According to HSE06, tetragonal ordered Ge0.25Si0.75 [No. 115] ((001)-plane biaxial strain: -2.4%) has a calculated electronic band gap of 0.77 eV.